[HSE06 + SOC] Se in a void of the film (site 1, with 2 Ti, 4 Ge and 3 Si as neighbours) at a contact of amorphous Ti0.50(Si,Ge)0.50 on Si0.5Ge0.5, wide sample 3: E_seg (bulk → site) = -1.76 eV, change in n-type Schottky barrier height = -0.116 eV
[HSE06 + SOC] As substituting for Ge in plane 3 of the Si0.5Ge0.5/amorphous Ni0.50(Si,Ge)0.50 interface (site 4, coordinated by 4 Si, sample 2): E_seg (bulk → site) = -0.7 eV, change in n-type Schottky barrier height = -0.627 eV
[HSE06 + SOC] C substituting for Si in atomic plane 4 of the interface between amorphous Ti0.62(Si,Ge)0.38 and Si0.5Ge0.5 (site 2, coordinated by 2 Ge and 2 Si, sample 1): E_seg (bulk → site) = -0.17 eV, change in n-type Schottky barrier height = 0.05 eV
[r²SCAN (our DFT code, four layers)] oxygen on two atomic layers of rhenium supported on the (111) face of aluminum: O adsorption energy at 1/4 ML coverage = -3.89 eV
[CCSD(T) at the basis limit] σ-bond insertion of SiH(OH) into H3Si–I: insertion TS energy relative to isolated reactants = 10.86 kJ/mol, reaction energy ΔE = -187.86 kJ/mol
[r²SCAN (VASP, on a learned potential's structure, cutoff ev: 450, grain ang: 16, mesh ang: 32, relaxed ang: 11, semicore: True)] vacancy-containing Σ3(111) Mo grain boundary (small-volume atomic site vacant): ΔE_seg per defect = -3.02 eV, grain-boundary energy γGB = 2.07 J/m2
[r²SCAN (our DFT code, on VASP's structure)] sample 1 of an amorphous Co0.50Si0.50 contact on Si with the C dopant next to 3 Si at void site 1 of the film: E_seg (bulk → site) = -0.83 eV, change in n-type Schottky barrier height = -0.09 eV
[kinetic Monte Carlo on r²SCAN (VASP)] oxygen on a monolayer of Rh on Ir(111), after 1000 L of O2 at 250 K: oxygen surface coverage = 0.50 ML
[PET-MAD (a learned potential)] a (31-40) grain boundary in Ru: grain-boundary energy γGB = 1.551 J/m2, excess free volume = 0.246 Å
[r²SCAN (VASP, relaxed, arrangements: 3)] O hopping along Si²⁺-O-Si⁴⁺ at a Si(001)/SiO2 interface, model B (across 16: Si-O-Si 145°): energy change ΔE of the diffusion jump = 0.000 eV
[r²SCAN (VASP, on a learned potential's structure, cutoff ev: 450, mesh ang: 32)] Σ9(221) Cu GB co-doped with C at interstitial position 1 and with O and S replacing Cu at the loose and tight sites, respectively: ΔE_seg per defect = -0.69 eV, grain-boundary energy γGB = -0.85 J/m2
[r²SCAN (our DFT code, on VASP's structure, k points: 4)] As for Ge in plane 4 (site 3, with 1 Ge and 3 Si as neighbours) at a contact of amorphous Ti0.50(Si,Ge)0.50 on Si0.5Ge0.5, sample 2: E_seg (bulk → site) = -0.39 eV, change in n-type Schottky barrier height = -0.342 eV
[a tunnelling model on HSE06 + SOC] S for Ge in plane 5 (site 8, with 1 Ge and 3 Si as neighbours) at a contact of amorphous Ti0.50(Si,Ge)0.50 on Si0.5Ge0.5, wide sample 3: log₁₀[ρc/(Ω cm²)] = -9.29
[HSE06 (VASP, on relaxed structures, arrangements: 3, hybrid on mesh: True, spin orbit: False)] B migration along the Si⁰-Ge-O path with Ge replacing Si²⁺ at the Si(001)/SiO2 interface under -5.0% strain (model A, entry 32, Si-Si bond length 2.36 Å, Si-O-Si bond angle 142°): energy change ΔE of the diffusion jump = -0.730 eV
[DFT-r2SCAN] wide sample 8 of the contact of amorphous Ti0.50Si0.50 on silicon with Si replaced by S at plane 4, site 6 (4 Si neighbours): dopant-induced volume change = 3.73 Å^3, residual energy after dopant removal = 0.0010 eV, magnitude of the volume change remaining once the dopant is removed = 0.48 Å^3
[HSE06 + SOC] P for Ge in plane 2 (site 3, with 2 Ge and 2 Si as neighbours) at a contact of amorphous Ti0.50(Si,Ge)0.50 on Si0.5Ge0.5, sample 9: E_seg (bulk → site) = -0.49 eV, change in n-type Schottky barrier height = -0.140 eV
[r²SCAN (our DFT code, on a learned potential's structure, mesh ang: 32)] a Σ17(530) grain boundary in Mo with O in hole 2: ΔE_seg per defect = -2.20 eV
[HSE06 (CP2K, on a learned potential's structure, mesh: 2)] O-to-O hop of lead past substitutional Ge on the Si⁴⁺ site in model B of the Si(111)–SiO2 interface (Si–O–Si bond angles 124° and 143° around site 1): E_f (relative to the atom in c-Si) = 0.95 eV
[DFT-r2SCAN] C-doped a-Ti0.33Si0.67/Si contact (sample 1, dopant on Si site 12 in the film, coordination 4 Ti + 4 Si): dopant-induced volume change = -7.40 Å^3, residual energy after dopant removal = 0.00087 eV, magnitude of the volume change remaining once the dopant is removed = 0.22 Å^3
[RPA (VASP, free layers: 2, k points: 12, layers: 4)] O/Pd(111) at +0.6% strain: O adsorption energy at 1/4 ML coverage = -1.35 eV, incremental adsorption energy of O from 1/4 to 1/2 ML coverage = -0.65 eV
[r²SCAN (VASP, relaxed, arrangements: 3, force limit: 0.035, mesh: 3, spin orbit: False)] As jump across Si(II)-O-Si(IV) bridge no. 21 (bond angle 150°) in model B of the SiO2/Si(001) interface at an applied strain of -1.2%: energy change ΔE of the diffusion jump = 0.380 eV
[HSE06 (VASP, on relaxed structures, cutoff ev: 600, fock grid: Normal, spin orbit: False)] Se migration along O-Si⁴⁺-O at the Si(001)/SiO2 interface (model B, around site 21, Si-O-Si angles 150° and 141°): migration barrier = 0.42 eV
[r²SCAN (VASP, on a learned potential's structure, mesh: 2)] Bi hopping along Si⁰-Si¹⁺-O at a Si(001)/SiO2 interface, model B (entry 66: Si-Si 2.44 Å, Si-O-Si 167°): E_f (relative to the atom in c-Si) = 2.19 eV
[HSE06 (VASP, on a learned potential's structure)] oxygen diffusion along O–V(replacing Si⁴⁺)–CH2(replacing O) around site 63 in a-SiO2 with an O vacancy (Si–O–Si bond angles of 127° and 147°): migration barrier = 0.39 eV
[ωB97M-V (PySCF)] molecule with the structural formula H3Si-OH: silicon–oxygen bond dissociation energy (BDE) = 5.264 eV
[PET-MAD (a learned potential, free layers: 5, layers: 8)] O/Ni(1 ML)/Cu(111) (ε = +7.5%): O adsorption energy at 1/4 ML coverage = -4.26 eV, incremental adsorption energy of O from 1/4 to 1/2 ML coverage = -3.56 eV, differential O chemisorption energy (1/2 → 1 ML) = -2.08 eV, ν(O–surface) at 1/4 ML coverage = 410 cm-1
[r²SCAN (VASP, relaxed)] Sn substituting for Si in atomic plane 3 of the interface between amorphous Ti0.33(Si,Ge)0.67 and Si0.5Ge0.5 (site 2, coordinated by 1 Ge and 3 Si, sample 4): E_seg (bulk → site) = -0.13 eV, change in n-type Schottky barrier height = 0.027 eV, dopant-induced volume change = 7.81 Å^3
[r²SCAN (VASP, on a learned potential's structure, mesh: 2)] silicon diffusion via CH2 (in place of O) → Si⁴⁺ → O around site 19 of the Si(001)–SiO2 interface (model B, Si–O–Si bond angles of 145° and 144°): energy change ΔE of the diffusion jump = 1.95 eV
[the mean of r²SCAN and BEEF-vdW] oxygen on a monolayer of Al on Zn on Al(111) at -3% strain: O adsorption energy at 1/4 ML coverage = -4.43 eV, incremental adsorption energy of O from 1/4 to 1/2 ML coverage = -4.67 eV, surface–subsurface layer swap energy with adsorbed O = 1.1 eV atom⁻¹
[DFT-HSE06] O–Si(IV)–O migration pathway of lithium at the interface between Si(001) and SiO2 for charge state +1 (structure B strained by -1.5%, around site 21, Si–O–Si bridges of 150° and 141°): defect formation energy E_form (atom referenced to its energy in c-Si, reference host in the same charge state) = -1.95 eV, energy change ΔE of the diffusion jump = -0.550 eV, migration barrier = 0 eV
[CCSD(T) (Psi4, basis: cc-pV(T+d)Z)] formation of H3Si–AlH–NHSiH3 from AlH and H3Si–NHSiH3 by insertion: precursor complex binding energy = 35.25 kJ/mol
[DFT-r2SCAN] B_Si defect coordinated to 1 Ti and 4 Si at site 1 in plane 2 of Si/a-Ti0.50Si0.50 junction sample 11: dopant-induced volume change = -15.5 Å^3, residual energy after dopant removal = 0.00056 eV, magnitude of the volume change remaining once the dopant is removed = 0.096 Å^3